First-principles data

rVV10 predicts that a sheet of TaCoTe2 (P21/c) (1 layer) has a work function of 4.5 eV.
PBEsol gives Pb substituting for Sb in Ti5CuSb3 (P63/mcm) (1 in 12) a substitution energy E_sub of 1.2 eV.